Within DFT-r2SCAN, a Ga atom (bonded to 4 O; 3.22 Å from the defect) at interstitial H (charge -1; as H on metal; nearest metals Ga at 1.6 Å, Ga at 2.3 Å, Ga at 3.0 Å, Ga at 3.1 Å and Ga at 3.2 Å) in a-Ga<sub>2</sub>O<sub>3</sub> (remark: such values missed their lab check; a learned potential made the glass; usually not the lowest form at this charge) is found to have a ⁷¹Ga QCC (C_Q) of -18.0 MHz and an EFG asymmetry parameter η of 0.51.
Within RPBE//r2SCAN+rVV10, the reaction NMe2* → MeN=CH2* + H* (ligand's decomposition on a metal; following HNMe2 → NMe2* + H) on bare Co(0001) surface (0.84 nm² cell) is found to have an activation energy E<sub>a</sub> of 0.83 eV and a reverse activation energy of 0.63 eV.
AbbA CbbC stacking of GaSe-type Ga<sub>2</sub>SSe (S-Ga-Ga-Se from the bottom) on GaSe-type Ga<sub>2</sub>SSe (Se-Ga-Ga-S from the bottom) (sites lettered from the bottom, anions in capitals) was studied in rev-vdW-DF2 (remark: not checked against measurements), where its rigid-layer shear mode frequency equals 16.3 cm^-1 and its rigid-layer LBM frequency equals 26.4 cm^-1.
Within r2SCAN molecular dynamics, the recoil ejection of CuBr from the surface of initially bare Cu(111), then modified (added Br: 6.1 per nm²) (kick along the outward normal to the group CuBr as a whole with ligands that it shared with its neighbours, which has 9 Cu-Cu and 2 Br-Cu bonds to the surface and whose Cu lies 2.03 Å below the highest atom, 0.66 nm² cell at 0 K, one trajectory after a recoil of 6.232 eV) is found to have a restoring force on CuBr at 160.56 fs of 0.62 eV/Å, a restoring force on CuBr at 195.42 fs of 0.59 eV/Å, a restoring force on CuBr at 228.86 fs of 0.59 eV/Å, a restoring force on CuBr at 269.75 fs of 0.84 eV/Å, a restoring force on CuBr at 311.6 fs of 0.56 eV/Å and a restoring force on CuBr at 371.39 fs of 0.13 eV/Å.
Within RPBE at r2SCAN's lattice, the gallium–fluorine complex (Ga<sub>Si</sub>–F<sub>i</sub>) in 4H-carborundum (4H polytype, charge 0, Cs symmetry, atom: the defect's F, with 1 C and 1 Ga as neighbours) is found to have an ω<sub>E</sub> (stiffest axis, all other atoms clamped) of 721 cm^-1.
F⁻-induced Si–O bond scission in the SiO<sub>2</sub> model cluster SiF<sub>3</sub>-OSiH<sub>3</sub> in water (2 further explicit waters, etchant at 1 mol/L, associative path) was studied in PBE0-D3(BJ)/SMD//B3LYP-D4 (remark: this method missed its lab check), where its relative free energy ΔG of the adduct IM1 at 25 °C (separated reactants taken as zero) equals -40.0 kJ mol⁻¹, its ΔG<sub>TS2</sub> relative to the free reactants (Si-O bond forming, T = 25 °C) equals -18.7 kJ mol⁻¹, its ΔG(IM2) relative to isolated reactants (adduct, T = 25 °C) equals -23.0 kJ mol⁻¹, its free energy of the third transition state (2 hydrogen transfers) relative to the isolated reactants at 25 °C equals 6.6 kJ mol⁻¹, its ΔG(INT3, adduct) vs. separated reactants at 25 °C equals -4.8 kJ mol⁻¹ and its ΔG‡ of TS4 (Si–O bond scission) measured from the separated reactants at 25 °C equals -5.3 kJ mol⁻¹.
Within DFT-r2SCAN, Au on Ga's site in zinc-blende GaP (space group F-43m) is found to have a minimum Au–P interatomic distance in charge state 0 of 2.38 Å, an off-centre displacement of the Au atom at charge 0 of 0.14 Å, a minimum Au–P interatomic distance in charge state -1 of 2.38 Å, an off-centre displacement of the Au atom at charge -1 of 0.06 Å, a minimum Au–P interatomic distance in charge state -2 of 2.37 Å and an off-centre displacement of the Au atom at charge -2 of 0.05 Å.
Within RPBE//r2SCAN+rVV10, the etch step (*O)SiF(CH3)2 + HCl(g) → *OH + SiClF(CH3)2(g) (HCl breaking the last Si-O back bond) on SiO<sub>2</sub>(101) surface in the α-cristobalite phase with a silanol number of 4.9 OH/nm² (single silanols) (1.63 nm² cell) (remark: r2SCAN+rVV10 missed its lab check on barriers) is found to have a reaction barrier measured from the adsorbed initial state of 1.16 eV, a transition-state energy relative to the separated reactants of 1.16 eV and a reverse activation energy relative to the adsorbed products of 0.98 eV.
The reaction F* + H* → HF(g) (recombinative desorption) at facing atoms of two dimer rows (Si-F and Si-H) on Si(001) 2x1 (rest of the surface covered with H) (2.36 nm² cell) was studied in r2SCAN+rVV10, where its change in the supercell dipole moment along the outward surface normal from the pre-reaction surface to the TS equals 0.03 e Å, its Hirshfeld partial charge of the reacting F at the TS equals -0.16 e, its Hirshfeld partial charge of the reacting H at the TS equals 0.09 e and its outward dipole moment change Δμ per cell after the reaction step, relative to the surface before it, excluding any gas-phase product equals 0.11 e Å.
Within TASK, C on Si's site near the interface of SiO2 on the polar faces of 4H-SiC (model 3) (3.2 Å into the 4H-SiC from interface 1, the Si face, (0001), of 4H-SiC against SiO2, at a site bonded to 4 C) (remark: one site in one model; the same calculation in HSE06 missed its lab check) is found to have an E(0/-1) − E<sub>V</sub> in terms of the 4H-SiC valence band edge of 2.46 eV.
the reaction Ir(C2H4)2(acac)* → Ir(CH3C(O)CC(CH3)O)(C2H4)2* + H* on Ir(211) precovered with 7.7 CO per nm² (1.82 nm² cell, acac: acetylacetonate) was studied in harmonic transition-state theory on RPBE//rev-vdW-DF2 (remark: may be too fast, as any rise to the separated fragments isn't counted), where its log10 of the reactive sticking coefficient at 300 °C, neglecting site blocking by the layer equals -45.0.
Ge (Fd-3m) with Zn on 3.12% of the Ge sites (1.4×10²¹ cm⁻³) (periodic array of neutral dopants, at the undoped r2SCAN lattice, no spin-orbit coupling, conduction band edge taken at L) was studied in TASK on r2SCAN geometries (remark: not checked against measurements), where its no. of itinerant holes per dopant atom equals 2.
Chromium in an interstitial position (Cr<sub>i</sub>) in GaAl<sub>7</sub>N<sub>8</sub> (space group Cm) (an ordered alloy) was studied in DFT-HSE06 (remark: a lower state may be missing; a charge may not be stable; this method missed its lab check), where its minimum stable charge state equals -2 e.
A free-standing [2-1-10] NW (diameter 0.59 nm) of tantalum disilicide (space group P6<sub>2</sub>22) (9 atoms per repeat, as Ta3Si6) was studied in DFT-r2SCAN (remark: partly reconstructed from the ideal cut), where its mean relative bond-length change Δd/d<sub>0</sub> on relaxing the ideal bulk-truncated structure equals 1.8 % and its maximum transverse internuclear separation d<sub>max</sub> in the wire equals 5.5 Å.
one Zr atom on free-standing pristine monolayer InSe was studied in HSE06+rVV10 on r2SCAN+rVV10 geometries (remark: the same calculation in r2SCAN+rVV10 missed its lab check; may not be converged; the highest hop lies on one face, not in the crossing), where its transition-state energy for penetration relative to the free atom equals -2.01 eV.
Within DFT-PBEsol, the band of the O-H stretch of weakly hydrogen-bonded OH bonded to Al (one mode per cell) at the reacting site after the step O-H* + Hf(NMe2)4 → O-Hf(NMe2)3* + HNMe2 on saturated AlN(10-10) with one Al–OH bond per topmost Al and one N–H bond per topmost N (0.9 nm² cell) (remark: the product may have lower forms) is found to have a harmonic frequency of 3672 cm^-1.